DFT results

formula, space group, system, functional, result
W3TiCN3, P4mm, -, PET-OMAD-S (machine-learned potential), second-order elastic constant C44 66.30 GPa; Poisson's ratio (Hill) 0.309; isotropic aggregate V_P 5.817 km/s; polycrystalline transverse sound velocity 3.055 km/s; θ_D from the mean sound velocity 468.6 K
N3TaZr2, "C2/m, #12", -, PBEsol, volume 11.3 Å³/atom
ScVN2, R-3m, on the lattice of ScTiN2, HSE06, calculated bandgap 0.00 eV
Zr2Zn2GaSn, P-6m2, on the lattice of Zr2Zn2GaAl, PBEsol, "DOS within ~0.2 eV of E_F 0.281 states/eV per atom; unscreened plasma energy averaged over polarisation directions 4.014 eV; bare in-plane plasma frequency ω_p,ab 2.282 eV; intraband plasma frequency ω_p (E ∥ c) 6.158 eV; orientationally averaged ρλ figure of merit 19.05 10⁻¹⁶ Ω m²; in-plane ρλ product 49.95 10⁻¹⁶ Ω m²"
GeMo2, "I4/mmm, #139", -, HISS, volume 14.8 Å³/atom
Au3CsP2Rb2, "R-3m, #166", -, PBEsol, hole conductivity effective mass (directional harmonic mean) 0.646 m₀; G_H 9.55 GPa; modulus of elasticity (Hill average) 25.28 GPa; second-order elastic constant C11 33.21 GPa; second-order elastic constant C12 12.18 GPa
AsCsTe2, "R3m, #160", -, PBEsol, B_0 31 GPa
CdMgSn, "P4/nmm, #129", -, TASK, DOS within ~0.4 eV of E_F 0.329 states/eV per atom
InNaO4Pb, "I-4, #82", -, SevenNet-l3i5+D3(BJ) (machine-learned potential), G_H 6.81 GPa; modulus of elasticity (Hill average) 19.00 GPa; second-order elastic constant C11 39.17 GPa; second-order elastic constant C12 31.92 GPa; second-order elastic constant C13 29.58 GPa; second-order elastic constant C33 28.62 GPa
CdPb2Se6Sn3, "C2/m, #12", -, r2SCAN, lowest optical phonon frequency at Γ (imaginary shown as negative) -36.08 cm-1
Al7Co, "P2/m, #10", -, HSE06, volume 14.9 Å³/atom
rock-salt HfN, Fm-3m, +1.8% shear strain between [110] and [001], r2SCAN, mean nearest-neighbour distance 2.263 Å; shortest center-to-vertex distance in the Hf coordination polyhedron 2.263 Å; distance from Hf to its farthest first-shell neighbor 2.263 Å
Sc2As, P4/nmm, -, HSE06, volume 19.8 Å³/atom
Cd3HgS3Se, R3m, -, PET-OMat-S (machine-learned potential), B_0 50 GPa
Ca3F2Ge, "Cmcm, #63", -, LDA, hole conductivity effective mass (directional harmonic mean) 0.336 m₀
Ag2BaCaSn2, "Imm2, #44", under biaxial strain of -2.25% in the (100) plane, HSE06, volume 27.0 Å³/atom
Ru3Ta2, "I4/mmm, #139", -, r2SCAN+SOC, DOS within ~0.2 eV of E_F 0.629 states/eV per atom
InNaP2S3Se3, "P1, #1", -, r2SCAN+D3(BJ), calculated smallest valence-to-conduction band gap at the same k-point 2.255 eV
Cl4K2O2Ru, "I4/mmm, #139", -, r2SCAN, formation energy -1.41 eV/atom
CoPt4, "I4/m, #87", -, PBEsol, second-order elastic constant C13 228.9 GPa; second-order elastic constant C33 352.6 GPa; second-order elastic constant C44 129.1 GPa; maximum local spin moment 1.986 Bohr magnetons; Poisson's ratio (Hill) 0.340; isotropic aggregate V_P 4.517 km/s
Cu3Si (tricopper silicide), "P4/mmm, #123", -, r2SCAN, in-plane ρλ product 8.510 10⁻¹⁶ Ω m²; c-axis resistivity–mean free path product 11.94 10⁻¹⁶ Ω m²
Cs3FrH4Pt2, "Amm2, #38", -, HSE06, calculated bandgap 2.21 eV
AgNiTi2, "Fm-3m, #225", -, r2SCAN, density ρ 7.124 g/cm3; mean nearest-neighbour distance 2.708 Å; a 6.253 Å; mean Ti-site bond distance (CN = 8) 2.708 Å
SiTaTi, "P-62m, #189", -, BLYP, volume 16.4 Å³/atom